Simulation summary

| formula | symmetry | system | functional | remark | result |
|---|---|---|---|---|---|
| ruthenium dioxide | P4₂/mnm | interstitial Cl atom, most stable site, Cl takes a site of O and pushes that atom out, Cl next to 3 Ru and 8 O, host O displaced off the lattice sites, Cl taken from HCl with release of H2 | RPBE on rescaled r2SCAN geometries | not checked against measurements; run without spin, though r2SCAN would give the crystal moments | heat of solution without zero-point correction 6.21 eV; impurity solution energy after r2SCAN zero-point correction 6.22 eV |
| dititanium nitride | P4₂/mnm | Cd at the N position | PBEsol on r2SCAN geometries | not checked against measurements | dissolution energy of Cd with bulk Cd and N₂ as reference states 9.73 eV |
| titanium diboride | P6/mmm | Au at the B position, rich limits set by the pure elements or spontaneous vacancies, ignoring other compounds | r2SCAN meta-GGA | not checked against measurements; may not be converged with the cell's size | dissolution energy of Au from bulk Au (Ti-rich) 5.20 eV; dissolution energy of Au from bulk Au (B-rich) 6.88 eV |
| ZrSi2 | Cmcm | Ca on Zr's site | r2SCAN meta-GGA | not checked against measurements | solution energy of Ca relative to bulk Ca and bulk Zr 1.73 eV |
| an extra Be atom in amorphous TiN | - | relaxed from the largest voids, mean over sites | r2SCAN meta-GGA | not checked against measurements; a learned potential made the glass | incorporation energy with respect to bulk Be -0.22 eV |
| Mo₃Al | Pm3̄n | Au at the Mo position | PBEsol on r2SCAN geometries | not checked against measurements | solution energy of Au relative to bulk Au and bulk Mo 1.72 eV |
| amorphous LaAlO₃ network | - | one Kr atom, at one cell's lowest site, centred 2.11 Å from the nearest atom of the undisturbed glass, closest contact Kr to O 2.89 Å | r2SCAN on r2SCAN+rVV10 geometries | not checked against measurements; a learned potential made the glass; bonds of the glass change; counted from a lower form of the glass | solution energy (relative to the free gas, negative if bound) 1.22 eV |
| additional Sr atom in organosilicate glass (SiCOH) containing one CH3 group for every three Si | - | charge +1, Fermi level at mid-gap, mean over cells' lowest sites | DD-PBE0 on r2SCAN geometries | not checked against measurements; the glass is a bond-switching model | insertion energy relative to an isolated Sr atom -2.40 eV |
| TiTaN2 | I41/amd | Cd on Ti's site, an ordered alloy | RPBE on r2SCAN geometries | not checked against measurements | solution energy of Cd relative to bulk Cd and bulk Ti 5.22 eV |
| Au | Fm-3m | Na on Au's site | r2SCAN meta-GGA | not checked against measurements | heat of solution of Na from bulk sodium -0.84 eV |
| molybdenum phosphide | P6̄m2 | Zn at the Mo position | r2SCAN meta-GGA | not checked against measurements | solution energy of Zn relative to bulk Zn and bulk Mo 2.84 eV |
| titanium nitride | Fm3̄m | Cd at the N position, rich limits set by the pure elements or spontaneous vacancies, ignoring other compounds | PBEsol on r2SCAN geometries | not checked against measurements | dissolution energy of Cd from bulk Cd (Ti-rich) 7.29 eV; dissolution energy of Cd from bulk Cd (N-rich) 9.83 eV |
| RuTi | Pm3̄m | Zn at the Ru position, rich limits set by the pure elements or spontaneous vacancies, ignoring other compounds | r2SCAN meta-GGA | not checked against measurements | dissolution energy of Zn from bulk Zn (Ru-rich) 1.48 eV; dissolution energy of Zn from bulk Zn (Ti-rich) -0.21 eV |
| WN | Pm-3m | interstitial Na | r2SCAN meta-GGA | not checked against measurements | heat of solution of Na from bulk sodium 0.74 eV |
| ruthenium monosilicide | Pm3̄m | Co at the Ru position | r2SCAN meta-GGA | not checked against measurements; a structure wasn't relaxed in its final electronic state | solution energy of Co relative to bulk Co and bulk Ru 1.13 eV |
| trinickel silicide | Pm3̄m | Li at the Ni position, rich limits set by the pure elements or spontaneous vacancies, ignoring other compounds | RPBE on r2SCAN geometries | not checked against measurements | dissolution energy of Li from bulk Li (Ni-rich) 0.27 eV; dissolution energy of Li from bulk Li (Si-rich) -0.29 eV |
| Ta2C | P-3m1 | Bi on C's site, rich limits set by the pure elements or spontaneous vacancies, ignoring other compounds | optB86b-vdW on r2SCAN geometries | not checked against measurements | dissolution energy of Bi from bulk Bi (Ta-rich) 8.77 eV; dissolution energy of Bi from bulk Bi (C-rich) 10.76 eV |
| Ti₂AlC | P6₃/mmc | interstitial F atom, most stable site, F next to 3 Al and 2 Ti, F taken from F2 gas | RPBE on rescaled r2SCAN geometries | not checked against measurements | heat of solution without zero-point correction -2.58 eV; impurity solution energy after r2SCAN zero-point correction -2.57 eV |
| added rhodium atom in amorphous SiO₂ of normal density made by bond switching | - | charge -1, Fermi level at mid-gap, mean over cells' lowest sites | r2SCAN meta-GGA | not checked against measurements; the glass is a bond-switching model | incorporation energy with respect to bulk Rh 5.20 eV; insertion energy relative to an isolated Rh atom -0.20 eV |
| methyl-terminated OSG (SiCOH) with Me/Si = 1.0 (Si₂₂C₂₂O₃₃H₆₆ cell) | - | one NO molecule, at one cell's lowest site, centred 2.16 Å from the nearest atom of the undisturbed glass, closest contact N to H 2.45 Å | r2SCAN on r2SCAN+rVV10 geometries | not checked against measurements; the glass is a bond-switching model; the search can miss sites where the gas takes an electron or reacts | solution energy (relative to the free gas, negative if bound) -0.04 eV |
| niobium disilicide | P6₂22 | Y at the Nb position, rich limits set by the pure elements or spontaneous vacancies, ignoring other compounds | RPBE on r2SCAN geometries | not checked against measurements | dissolution energy of Y from bulk Y (Nb-rich) 1.70 eV; dissolution energy of Y from bulk Y (Si-rich) 0.12 eV |
| Ta₂AlC | P6₃/mmc | Cl bound to the Al vacancy, Cl next to 3 Ta, including the vacancy's formation, Cl taken from Cl2 gas, removed Al referred to the pure element | PBEsol on rescaled r2SCAN geometries | not checked against measurements | heat of solution without zero-point correction 2.29 eV; impurity solution energy after r2SCAN zero-point correction 2.33 eV |
| additional W atom in F-doped silica glass (SiOF) with 7% F | - | charge +3, Fermi level at mid-gap, mean over cells' lowest sites | r2SCAN+rVV10 on r2SCAN geometries | not checked against measurements; the glass is a bond-switching model | incorporation energy with respect to bulk W 9.83 eV; insertion energy relative to an isolated W atom 1.48 eV |
| NbC | Fm-3m | interstitial Cl, most stable site, Cl taken from HCl with release of H2 | RPBE on rescaled r2SCAN geometries | not checked against measurements; the defect's cell may have distorted, which slightly raises its energy; the small cell strains the interstitial, raising its energy | heat of solution without zero-point correction 7.89 eV; impurity solution energy after r2SCAN zero-point correction 7.90 eV |